Computed values

PBE run on Li3Bi (P63/mmc) finished: ΔE_f = -0.54 eV/atom [observed: Li3Bi (Fm-3m): formation enthalpy -55.5 kcal/mol (298 K)]
PBEsol run on lead(II) chloride (PbCl2) (Fm-3m) finished: ΔE_f = -1.19 eV/atom [observed: PbCl2 (PbCl2 type): formation enthalpy -85.9 kcal/mol (298 K)]
PBEsol run on Ca2As5P (Cm) finished: ΔE_f = -0.58 eV/atom
SevenNet-l3i5 (machine-learned potential) run on layered lithium niobite finished: ΔE_f = -2.33 eV/atom
r2SCAN run on Pt3ZnS4O2 (Amm2) (remark: doubtful: it includes the strain energy of another functional's geometry) finished: ΔE_f = -0.50 eV/atom
PBEsol run on GeSiO4 (P21/c) finished: ΔE_f = -2.29 eV/atom
r2SCAN run on MgCdAl3InS8 (R3m) finished: ΔE_f = -1.17 eV/atom
optB88-vdW run on Sn3SiGe4 (P-43m) finished: ΔE_f = 0.08 eV/atom
PBE run on AuInSn2 (P4/mmm) (remark: doubtful: it includes the strain energy of another functional's geometry) finished: ΔE_f = 0.00 eV/atom
vdW-DF run on PbGeTi2O6 (I4mm) finished: ΔE_f = -2.48 eV/atom
LDA run on β-InSe (P63/mmc), sheet, 1 layer finished: ΔE_f = -0.44 eV/atom
PBE run on YSc2In2N5 (R3m) finished: ΔE_f = -0.95 eV/atom
PBEsol run on ScZrTiTaO8 (I-4) (remark: doubtful: it includes the strain energy of another functional's geometry) finished: ΔE_f = -3.25 eV/atom
PBEsol run on ZrTiN2 (P4/mmm) finished: ΔE_f = -1.88 eV/atom
PBE run on Ge7Si3 (R3m) finished: ΔE_f = 0.02 eV/atom
r2SCAN+D4 run on In2Ga6As5N3 (Pm) (remark: doubtful: it includes the strain energy of another functional's geometry) finished: ΔE_f = -0.24 eV/atom